Calculated properties

According to r2SCAN+rVV10 with HSE06 band edges, ErNiSb(110) [F-43m] covered by NaF(100) [Fm-3m], coincidence cell 2 (remark: 4f levels left out) has a valence offset (film less substrate) of -6.85 eV and a conduction offset (film less substrate) of 1.58 eV. According to DFT (r2SCAN), Ti5Si3 in P63/mcm has an energy of formation of -0.8 eV/atom. When it is measured, the formation enthalpy is -580 kJ/mol (298 K). According to DFT (r2SCAN), YSc2B6 in P6/mmm has a bulk modulus of 185 GPa. According to DFT (r2SCAN), the CdZnTe2(110)/Tb interface has an interface energy of -1.74 J/m². According to r2SCAN+rVV10, R-3m Sb(0001) on I4/mmm PbF4(001) (remark: this method failed a lab check: work of separation) has a work of separation of 2.77 J/m². At the r2SCAN+rVV10 level, I4/mmm Y2BiO2(001) on Pnma SrSnO3(010) shows a shortest distance across of 2.30 Å and an interface dipole of 0.386 eV. At the r2SCAN+rVV10 level, TiC(100) [Fm-3m] grown on CaO(100) [Fm-3m] (remark: this method failed a lab check: work of separation) shows a work of separation of 0.661 J/m². At the hybrid DFT (HSE06) level, PbGe2O6 in P-31m (remark: or more) shows a least vertical distance from the electrons' band to the next, near its edge, in HSE06 of 3 eV and a least vertical distance from the electrons' band to the next, near its edge, in HSE06, up to 5 eV of 5.00 eV. At the r2SCAN+rVV10 level, MgF2(101) [P42/mnm] grown on SrSb2O6(10-11) [P-31m], coincidence cell 2 shows a work of separation of 0.869 J/m², a shortest distance across of 2.03 Å and an interface dipole of 0.368 eV. According to r2SCAN+rVV10, ZnTe(110) [F-43m] grown on TeO2(101) [P41212] has a work of separation of 0.264 J/m², a shortest distance across of 1.94 Å and an interface dipole of 0.587 eV. At the r2SCAN+rVV10 level, Fm-3m K2Te(111) on Fm-3m Rb2Se(111) shows a work of separation of 0.411 J/m², a shortest distance across of 3.37 Å and an interface dipole of 0.568 eV. According to r2SCAN+rVV10, Nb5Se4(110) [I4/m] grown on CaSe(100) [Fm-3m] has a shortest distance across of 2.87 Å and an interface dipole of 0.555 eV. According to DFT (PBEsol), the (021) surface of Sc3P in Cmcm has a surface energy of 1.4 J/m2. According to r2SCAN+rVV10 with HSE06 band edges, single-layer PtTe2 contacted by TaSe2 (remark: this method failed a lab check: a barrier's change between two contacts, against spectra) has an electron barrier of 1.01 eV and a hole barrier of -0.358 eV. According to r2SCAN+rVV10 with HSE06 band edges, Sb(0001) [R-3m] on Si3N4(10-10) [P63/m] (remark: this method failed a lab check: a barrier's change between two metals on one substrate) has an electron barrier of 3.64 eV and a hole barrier of 2.15 eV. According to DFT (r2SCAN), Mn3Fe2CoNi3 in P4mm has a shear modulus of 58 GPa and a Young's modulus of 155 GPa. According to r2SCAN+rVV10, W(100) [Im-3m] grown on ZrSiO4(110) [I41/amd], coincidence cell 2 has a shortest distance across of 2.03 Å and an interface dipole of -0.0227 eV. At the r2SCAN+rVV10 with HSE06 band edges level, single-layer WSSe (Se side down) contacted by IrO2(110) (remark: this method failed a lab check: a barrier's change between two contacts, against spectra) shows an electron barrier of 1.86 eV and a hole barrier of 0.0652 eV. According to r2SCAN+rVV10 with HSE06 band edges, Fm-3m BaF2(111) on Pnma Sb2S3(100) has a valence offset (film less substrate) of -3.39 eV and a conduction offset (film less substrate) of 3.66 eV. According to r2SCAN+rVV10 with HSE06 band edges, the 2D heterostructure PtSTe/MoTe2 has an electron barrier from the lower sheet into the upper of -0.0483 eV. According to r2SCAN+rVV10, KMgF3(110) [Pm-3m] grown on GdGaO3(001) [Pnma] has a work of separation of 2.20 J/m², a shortest distance across of 2.03 Å and an interface dipole of -0.186 eV. According to DFT (r2SCAN), Bi2Ga4O9 in Pbam has a density of 7.14 g/cm³, an energy above competing phases of -21 meV/atom and a cohesive energy of 4.61 eV/atom. At the DFT (r2SCAN) level, Ti6SnO in P63/m (remark: the crystal is unstable) shows an energy given off on taking up solid Al of 1.40 eV per Al atom. According to r2SCAN+rVV10 with HSE06 band edges, single-layer α-In2Se3 (tetrahedral In down) contacted by MoSi2(110) (remark: the sheet didn't stay whole; this method failed a lab check: a barrier's change between two contacts, against spectra) has an electron barrier of 0.255 eV and a hole barrier of 1.28 eV. According to HSE06 with spin–orbit coupling, the AlP/AlxGa1−xAs (x = 0.5625) heterojunction (substrate: GaAs(001)) has an electron barrier from the first layer into the second of 0.676 eV, a hole barrier from the first layer into the second of -0.606 eV, a computed first layer's gap of 1.89 eV and a computed second layer's gap of 1.96 eV. According to r2SCAN+rVV10 with HSE06 band edges, BaTiO3(100) [Amm2] covered by SrF2(110) [Fm-3m], coincidence cell 2 has a valence offset (film less substrate) of -2.37 eV and a conduction offset (film less substrate) of 3.19 eV. At the r2SCAN+rVV10 level, Cs2O(0001) [R-3m] grown on LiH(100) [Fm-3m] shows a work of separation of 0.198 J/m², a shortest distance across of 3.53 Å and an interface dipole of -0.0597 eV. At the DFT (r2SCAN) level, Ta3C2 in R-3m shows a net moment of 0.0 μB/atom. At the r2SCAN+rVV10 level, Ta2Se3(10-1) [P21/m] grown on CaO(100) [Fm-3m] shows a shortest distance across of 2.96 Å and an interface dipole of 0.774 eV. At the r2SCAN+rVV10 level, SrSnO3(001) [Pnma] grown on InP(110) [F-43m] shows a work of separation of 1.57 J/m², a shortest distance across of 1.61 Å and an interface dipole of -0.309 eV. According to r2SCAN+rVV10 with HSE06 band edges, I41/amd TiO2(112) on I41/a SrMoO4(001) has a valence offset (film less substrate) of 0.850 eV and a conduction offset (film less substrate) of -0.740 eV. According to DFT (r2SCAN), a Sr2BeSi2O7(101) slab in P-421m has a surface energy of 1.1 J/m2.